Formula & Symmetry & Case & Functional & Remark & Result \\
\hline
2×1-reconstructed Si(001), otherwise H-terminated & - & reaction Ge2H6(g) → Ge2H5* + H* (dissociative adsorption; Ge2H5 goes to the Ge atom and H to the Si atom) at the two atoms of one dimer (bare Si and bare Ge), 2.36 nm² supercell & ωB97M-V//r²SCAN+rVV10 & r2SCAN+rVV10 missed its lab check on barriers & forward reaction barrier from the adsorbed state 0.45 eV; ΔE‡ measured from the infinitely separated reactants -0.20 eV; energy barrier of the reverse step 2.40 eV; max(E$_j$ − E$_i$) over all states i and later states j of the reaction path 0.45 eV \\
6-atom Sn cluster supported on α-cristobalite SiO$_2$(101) with a single-silanol density of 4.9 nm⁻² & - & not reacted with the substrate & DFT (PBEsol) & the same calculation in r2SCAN+rVV10 missed its lab check; the flat form isn't level & energy of the heaped or upright form less the flat-lying form -1.50 eV \\
α-Al$_2$O$_3$ & - & zirconium interstitial defect (Zr$_\text{i}$), most stable configuration on the diffusion path & hybrid DFT (HSE06) & a rival form or path lies close; not checked against measurements & relaxation volume in charge state +2 with the Fermi level at the valence band maximum 28.3 Å³; V$_{rel}$ (q = +2, E$_F$ = CBM) 44.7 Å³ \\
substitutional H at a top-layer Al site of the Al/Sc-terminated Al$_3$Sc(111) surface & - & H sits at the side of the vacancy, whose formation is included & BEEF-vdW on rescaled rev-vdW-DF2 geometries & the same calculation in rev-vdW-DF2 missed its lab check on pure metals; metastable, as the impurity lies lower away from the site & substitution energy (H taken from gaseous ½ H2, Al returned to solid Al) 0.76 eV; energy of the impurity at this site relative to the same kind of site 4.9 Å deep (negative means more stable here) -1.03 eV \\
thermal ALD of Al$_3$Ti on Al-terminated Al$_3$Ti(110) using Ti(C$_6$H$_6$)$_2$, Al(CH$_3$)$_2$Cl and H$_2$ in sequence & - & doses: 10 Pa for 2 s then 100 Pa for 10 s then 100 Pa for 10 s, with 5 s purges & a mean-field microkinetic model on rev-vdW-DF2 (worse than guessing on published processes) & this model missed its lab check; the model has no sink for the precursor's carbon, so any that stays limits growth; no growth of Al3Ti, with solid C favoured; that may be false, as this functional puts deposition too far uphill; the co-reactant alone keeps depositing its own metal & net Al atom uptake per ALD cycle at 300 °C 0.00 atoms/nm²; net Ti atom uptake per ALD cycle at 300 °C 0.00 atoms/nm² \\
Y in place of Hf at the 180° domain wall on (110) in polar orthorhombic (Pca21) Hf0.5Zr0.5O2 & - & with the tetragonal pattern reversed and the polar layers in register, cations ordered in planes that alternate along c, charge -1, defect at (0.5, 0.5, 0) of the non-polar parent's cell, one defect per 74 Å² of wall, wall moving with oxygen crossing the cation plane & PBEsol on r²SCAN+rVV10 geometries & not checked against measurements; depends on the cell's width & E$_b$ of the pristine domain wall (same wall area) 0.256 eV \\
gas-phase abstraction Si(CH3)3(N(CH3)2) + CH3 → Si(CH3)3(N(CH2)(CH3)) + CH4 & - & - & CCSD(T)//ωB97X-D3(BJ) & - & ΔH of reaction at 298 K -56.4 kJ/mol \\
rutile (TiO$_2$) & - & hydrogen interstitial defect (H$_\text{i}$), charge +1, Cs symmetry, local vibrational mode: the 2nd highest of 2, a bend or wag of H across its bond to O & DFT (r2SCAN) & the perfect host has unstable modes in r2SCAN & harmonic frequency ω 1052 cm-1; harmonic vibrational frequency with ¹⁸O substituted for ¹⁶O at an O site 0.98 Å from the defect H atom 1050 cm-1 \\
gadolinium and tantalum co-doped ZrO$_2$, antipolar orthorhombic phase (Pbca), at 12.5% and 12.5% of cation sites, respectively & - & unstressed, disorder represented by a single Zr$_{24}$Gd$_4$Ta$_4$O$_{64}$ quasirandom cell & r²SCAN+rVV10 & not checked against measurements & shortest lattice parameter of the pseudocubic cell 5.057 Å; b$_{pc}$ (a$_{pc}$ ≤ b$_{pc}$ ≤ c$_{pc}$) 5.110 Å; largest of the three pseudocubic cell lengths 5.271 Å \\
a 6-atom Al cluster on Co(0001) & - & lowest form found, unreacted with the surface & RPBE & the same calculation in r2SCAN+rVV10 missed its lab check; a larger cell may hold a lower, longer shape & E$_b$ = [n E$_{adatom}$/slab − E$_{cluster}$/slab − (n − 1) E$_{slab}$]/n 0.43 eV; E$_{detach}$ (one atom to an isolated adatom) 0.71 eV; per-atom energy with the bulk metal as zero -0.40 eV; cohesive energy per atom of the adsorbed cluster, including its bonding to the surface, vs. free atoms (positive = bound) 3.56 eV; dissociation energy into adsorbed 4-atom and 2-atom clusters 1.02 eV; dissociation energy into adsorbed 3-atom and 3-atom clusters 0.71 eV \\
•N≡Ga3 center near the interface of Al$_2$O$_3$ on GaN(0001) & - & Al$_2$O$_3$/GaN interface 2, nitrogen-polar (000$\bar{1}$) orientation of the GaN, 1.2 Å into the GaN & DFT (r2SCAN) & one site in one model; shallow levels aren't counted & lowest-energy charge state with the Fermi level at the GaN valence band edge 0.00 e; stable charge q at the GaN conduction-band edge Fermi level position -1 e \\
amorphous Si$_{46}$N$_{32}$C$_{26}$H$_{28}$ (SiCN:H, [H] = 21 at.%) & - & one NO molecule & transition-state theory on r²SCAN on r²SCAN+rVV10 geometries & not checked against measurements; the glass is a bond-switching model; the search can miss sites where the gas takes an electron or reacts; for the intact gas, which may also react with the glass; may be too low, as a cell with no path isn't counted; uncertain by an order of magnitude or more; a real film may be far more permeable; in some cells the gas reacts beyond the saddle & common logarithm of the infinite-dilution permeability in mol m⁻¹ s⁻¹ Pa⁻¹ at T = 25 °C (median of 3 supercells) -36.5; common logarithm of the infinite-dilution permeability in mol m⁻¹ s⁻¹ Pa⁻¹ at T = 200 °C (median of 3 supercells) -28.8; common logarithm of the infinite-dilution permeability in mol m⁻¹ s⁻¹ Pa⁻¹ at T = 400 °C (median of 3 supercells) -24.9 \\
the aqueous equilibrium [CaCl(H2O)6]⁺ ⇌ [CaCl(OH)(H2O)4] + H2O + H⁺ & - & - & r²SCAN-D4/SMD//B3LYP-D4 with 12 explicit outer waters & the same calculation in ωB97M-V/SMD missed its lab check; the method's mean absolute error on like measurements is 2.6 log units; a species may have a lower form & pK_a at 25 °C 9.8 \\
gaseous SiCl3(StBu) & - & name: (tert-butanethiolato)trichlorosilane & B2GP-PLYP-D3(BJ)//ωB97X-D3(BJ) & not checked against measurements & vertical IE 9.38 eV; adiabatic ionization energy 8.96 eV; adiabatic electron affinity for forming the anion as weakly bound fragments 1.08 eV; vertical detachment energy of the anion (weakly bound fragments) 3.63 eV \\
amorphous Ga-Zn oxide (Ga:Zn = 5:1) & - & Ga atom (neighbours O at 1.83, 1.84, 1.86 and 1.88 Å; nearest metal Zn at 2.93 Å; 4.13 Å from the defect) at an O vacancy (charge +1; the missing O was bonded to 2 Ga and 1 Zn; nearest metals Ga at 1.6 Å, Zn at 2.0 Å, Ga at 2.5 Å, Ga at 2.8 Å and Ga at 3.2 Å) & LAK on r²SCAN geometries & not checked against measurements; a learned potential made the glass; the isotropic part lacks core polarization; this form is never the stable one in HSE06 & A$_{iso}$(⁶⁹Ga) 59.2 MHz; principal value of A(⁶⁹Ga) with the smallest magnitude 56.6 MHz; intermediate-magnitude ⁶⁹Ga A-tensor principal component 57.0 MHz; ⁶⁹Ga hyperfine principal value (largest in magnitude) 64.0 MHz \\
c-BN & - & iron dopant on a boron site (FeB), most favourable atomic arrangement for each defect charge & hybrid DFT (HSE06) & not checked against measurements & relaxation volume ΔV$_{rel}$ of the 0 charge state 10.2 Å³; slope of the defect formation energy versus biaxial strain in the (001) plane (tensile positive) for charge state 0 -401 meV/%; ∂E$_{form}$/∂ε for [110] uniaxial loading with free lateral relaxation, tensile strain positive, charge 0 -202 meV/% \\
Ru & P6$_3$/mmc, #194 & (0001) cleavage through a layer of substitutional S on Ru sites, S at the cleaved surface after relaxation, S areal density 3.95 nm⁻², i.e. 1 per 4 in-plane primitive cells, uncharged cell, interlayer spacing 2.13 Å at the cut & DFT (r2SCAN) & - & q$_{Bader}$(S) -0.52 e; nearest S–Ru separation 2.271 Å; vertical position of S with respect to the outermost host atom (positive outward) 0.20 Å \\
aqueous [Cr(NH3)(OH)(H2O)4]²⁺ & - & octahedral, quartet & ωB97M-V/SMD//B3LYP-D4 with no outer waters & - & E$_{HOMO}$ -10.259 eV; energy of the lowest unoccupied molecular orbital (which may be diffuse) 0.303 eV; Gibbs energy of solvation in a continuum solvent -942.2 kJ/mol; dipole moment in the center-of-mass frame 6.39 D \\
D019 Rh$_3$Mo & P6$_3$/mmc, #194 & - & DFT (PBEsol) & not checked against measurements & (ħω_p,a)² 23.8 eV²; (ħω_p,c)² 25.0 eV² \\
bare Mo(110) surface & - & O atom (bonded to C, and to 2 Mo of the surface) of intact adsorbed MeCHO, at a coverage of 0.89/nm² & PBEsol ΔSCF on r²SCAN+rVV10 geometries & - & O 1s BE (vs. E$_F$, one-point calibration to experiment) 531.43 eV \\
aqueous conversion of [SbF(OH)2(H2O)] (seesaw, singlet) to [SbF(OH)2(H2O)2] (square pyramidal, singlet) & - & stoichiometry completed with H₂O(l) & ωB97M-V/SMD//B3LYP-D4 with no outer waters & not checked against measurements & standard Gibbs energy change at 25 °C 10.4 kJ/mol \\
surface reaction SiCl$_3$N(CH$_3$)$_2$(a) → N(CH$_3$)$_2$(a) + SiCl$_3$(a) on Si-terminated MnP-structured RhSi(011) (axes b < a < c) & - & - & rev-vdW-DF2 & this method missed its lab check; further bonds break past the saddle & barrier height from the adsorbed reactant to the transition state 0.46 eV; E$_a$,app (from the gas-phase reactant) -0.55 eV \\
nitrided SiO$_2$/Si(001) & - & Si atom (bonded to 1 F at 1.60 Å and 3 Si at 2.34 to 2.40 Å; bonded to the added F; 1.4 Å into the Si from the interface) at a Si dangling bond (backed by three Si) with added F (charge 0; 0.6 Å into the Si from the interface) in a stack & hybrid DFT (HSE06) & one small model of the interface & ground-state IAO charge of Si 0.63 e \\
Ni at the Σ5 (210)[001] symmetric tilt grain boundary in fcc Rh & - & substituting for Rh, 3.1 solute atoms per nm² & PBEsol + Landauer transport & the same calculation in r2SCAN missed its lab check on pure metals' clean boundaries; what a magnetic solute adds depends strongly on the functional; the functionals differ on the solute's moment; may not be converged; its magnetic state is unsure & RA_doped − RA_clean 0.098 fΩ m²; RA 0.416 fΩ m²; mean electron reflection probability 49.3 %; Landauer conductance divided by cross-sectional area 1.187 ×10¹⁵ S/m² \\
O interstitial in amorphous In-Ga-Zn-O (In:Ga:Zn = 3:1:2) & - & at a site where it rests at charge 0 as a peroxide ion, with O bonded to Ga at 1.92 Å, Zn at 1.98 Å, and O bonded to Ga at 2.02 Å, Ga at 2.09 Å, Fermi level at the conduction band minimum, against ½O2 & DD-PBE0 & a learned potential made the glass; not checked against measurements, and a related check on crystals missed; one site in one model & E$_f$ (q = 0) 0.86 eV; E$_f$ (q = -2) -0.96 eV \\
substitutional yttrium at the Zr site in the 180° polarization domain wall lying on (100) in Pca2_1 ZrO$_2$ & - & with the tetragonal pattern reversed and the polar layers in register, charge -1, defect at (0, 0, 0) of the non-polar parent's cell, one defect per 51 Å² of wall & LDA on r²SCAN+rVV10 geometries & not checked against measurements; uncorrected for its images' field, which can attract the wall & energy of attraction between the defect and the domain wall (negative if they repel) 0.098 eV; abs(ΔE) between the two domains 0.000 eV \\
melt-quenched amorphous InGaZnO$_4$ (quench rate 270 K/ps) & - & H atom (neighbours Ga at 1.72 Å (which has 4 O), In at 1.93 Å (5 O); nearest O at 2.41 and 2.50 Å) at an O vacancy holding two H (charge +2; as one H on metal and a hydroxyl; the missing O was bonded to 2 In and 2 Ga; nearest metals Ga at 1.8 Å, In at 2.0 Å, Ga at 2.4 Å, In at 2.6 Å and In at 3.7 Å) & LAK on r²SCAN geometries & such values missed their lab check, which had only other elements; a learned potential made the glass & ²H NMR quadrupolar coupling parameter C_Q 0.079 MHz; EFG asymmetry parameter η 0.06 \\
gaseous TiH3⁺ & - & triplet, rearranged, cation of: titanium trihydride & ωB97M-V//ωB97X-D3(BJ) & the singlet is spin-contaminated, so the true gap is probably about twice this & electronic energy difference (singlet minus triplet) 0.43 eV \\
amorphous multicomponent oxide with In, Ga and Zn cations in a mole ratio of 1:3:6 & - & O vacancy holding one H (charge 0; as H on metal; the missing O was bonded to 1 In, 2 Ga and 1 Zn; nearest metals Ga at 1.7 Å, Ga at 1.9 Å, Zn at 1.9 Å, In at 2.6 Å and Ga at 3.2 Å) & hybrid DFT (HSE06) & not checked against measurements; a learned potential made the glass & excess energy over the mean of the next higher and next lower charge states (positive means never the ground state) 1.06 eV \\
Si$_4$O$_5$N$_2$ in non-crystalline form & - & one HF molecule, at one supercell's bottleneck, ringed by 8 Si, 3 N and 5 O atoms and centred 1.91 Å from the nearest atom of the empty host, with a closest H–O contact of 1.80 Å & r²SCAN on r²SCAN+rVV10 geometries & not checked against measurements; a learned potential made the glass; for the intact gas, which may also react with the glass & permeation barrier (highest point on the lowest-barrier path through the glass, relative to the free gas) 0.75 eV; diffusion activation energy E$_D$ (maximum along the most favourable pathway through the glass, measured from the most stable site) 1.12 eV \\
Cu_6 cluster on OH/H-terminated Si(100)-(2×1) (one OH and one H per dimer, all OH on the same side of the dimer row) & - & lowest-energy structure found, unreacted with the surface & rev-vdW-DF2 & the same calculation in r2SCAN+rVV10 missed its lab check; an atom lies within the surface; includes the cost of raising sunken adatoms to the surface; rests on an intact structure that is metastable against reacting with the surface & E$_b$ = [n E$_{adatom}$/slab − E$_{cluster}$/slab − (n − 1) E$_{slab}$]/n 0.67 eV; E$_{detach}$ (one atom to an isolated adatom) 0.87 eV \\
CsGa7 & R-3m & r2SCAN structure & PBEsol + Boltzmann transport with a constant mean free path & the same calculation in r2SCAN missed its lab check; so anisotropic that a polycrystal's value can lie far from the mean & single-band carrier concentration at 295 K from the absolute value of the mean R$_H$ 0.146 ×10²² cm⁻³; μ$_H$/λ at 295 K (mean free path λ in nm) 9.63 cm2/V·s \\